* La₆SiSe₃S₂ (C2/m, no. 12): r²SCAN+rVV10 silicon electric field gradient (V_zz) 0.25 ×10²¹ V/m², EFG asymmetry parameter η at the Si site 0.39, sulfur electric field gradient (V_zz) -0.48 ×10²¹ V/m², EFG asymmetry parameter η at the S site 0.35, magnitude of the S quadrupole coupling constant 0.804 MHz, maximum sulfur nuclear quadrupole resonance (NQR) frequency 0.410 MHz
* Mg₂Hf₃Zr₂ (Cmmm, no. 65): r2SCAN magnesium electric field gradient (V_zz) -0.87 ×10²¹ V/m², EFG asymmetry parameter η at the Mg site 0.99, magnitude of the Mg quadrupole coupling constant 4.18 MHz, maximum magnesium nuclear quadrupole resonance (NQR) frequency 1.11 MHz, zirconium electric field gradient (V_zz) 1.49 ×10²¹ V/m², EFG asymmetry parameter η at the Zr site 0.32
* BaAcO2Br (I4mm): r²SCAN+rVV10 barium electric field gradient (V_zz) 7.14 ×10²¹ V/m², EFG asymmetry parameter η at the Ba site 0.00, magnitude of the Ba quadrupole coupling constant 40.7 MHz, maximum barium nuclear quadrupole resonance (NQR) frequency 20.4 MHz, actinium electric field gradient (V_zz) 48.7 ×10²¹ V/m², EFG asymmetry parameter η at the Ac site 0.00
* TlPdF₆ (P1̄, no. 2): r2SCAN thallium electric field gradient (V_zz) -21.6 ×10²¹ V/m², EFG asymmetry parameter η at the Tl site 0.12
* Sr₄GaSn (C2/c, no. 15): r2SCAN gallium electric field gradient (V_zz) 9.58 ×10²¹ V/m², EFG asymmetry parameter η at the Ga site 0.44, magnitude of the Ga quadrupole coupling constant 39.6 MHz, maximum gallium nuclear quadrupole resonance (NQR) frequency 20.4 MHz, tin electric field gradient (V_zz) 13.1 ×10²¹ V/m², EFG asymmetry parameter η at the Sn site 0.36
* InGeS₃ (P3̄1m, no. 162): r²SCAN+rVV10 indium electric field gradient (V_zz) -1.85 ×10²¹ V/m², EFG asymmetry parameter η at the In site 0.00, magnitude of the In quadrupole coupling constant 34.5 MHz, maximum indium nuclear quadrupole resonance (NQR) frequency 5.75 MHz, germanium electric field gradient (V_zz) -7.58 ×10²¹ V/m², EFG asymmetry parameter η at the Ge site 0.00
* KAgBiCl₅ (C2/c, no. 15): r²SCAN+rVV10 bismuth electric field gradient (V_zz) 16.6 ×10²¹ V/m², EFG asymmetry parameter η at the Bi site 0.57, magnitude of the Bi quadrupole coupling constant 169 MHz, maximum bismuth nuclear quadrupole resonance (NQR) frequency 27.4 MHz
* C₈H₁₆N₂O₆ (P2₁/c, no. 14): r²SCAN+rVV10 nitrogen electric field gradient (V_zz) -2.85 ×10²¹ V/m², EFG asymmetry parameter η at the N site 0.85, magnitude of the N quadrupole coupling constant 1.41 MHz, maximum nitrogen nuclear quadrupole resonance (NQR) frequency 1.36 MHz
* YbPdAl (Pnma, no. 62): r2SCAN palladium electric field gradient (V_zz) 9.43 ×10²¹ V/m², EFG asymmetry parameter η at the Pd site 0.32, magnitude of the Pd quadrupole coupling constant 151 MHz, maximum palladium nuclear quadrupole resonance (NQR) frequency 44.3 MHz, aluminum electric field gradient (V_zz) -1.23 ×10²¹ V/m², EFG asymmetry parameter η at the Al site 0.03
* CoMnN₂ (I4̄2d, no. 122): r2SCAN cobalt electric field gradient (V_zz) 0.96 ×10²¹ V/m², EFG asymmetry parameter η at the Co site 0.00, magnitude of the Co quadrupole coupling constant 9.76 MHz, maximum cobalt nuclear quadrupole resonance (NQR) frequency 2.09 MHz, manganese electric field gradient (V_zz) -1.39 ×10²¹ V/m², EFG asymmetry parameter η at the Mn site 0.00
* Dion–Jacobson perovskite RbSr₂Nb₃O₁₀: r2SCAN rubidium electric field gradient (V_zz) 1.81 ×10²¹ V/m², EFG asymmetry parameter η at the Rb site 0.00, magnitude of the Rb quadrupole coupling constant 5.85 MHz, maximum rubidium nuclear quadrupole resonance (NQR) frequency 2.92 MHz, strontium electric field gradient (V_zz) 1.81 ×10²¹ V/m², EFG asymmetry parameter η at the Sr site 0.00
* BaTa₄O₆ (P4/mmm, no. 123): r2SCAN barium electric field gradient (V_zz) 0.92 ×10²¹ V/m², EFG asymmetry parameter η at the Ba site 0.00, magnitude of the Ba quadrupole coupling constant 5.27 MHz, maximum barium nuclear quadrupole resonance (NQR) frequency 2.63 MHz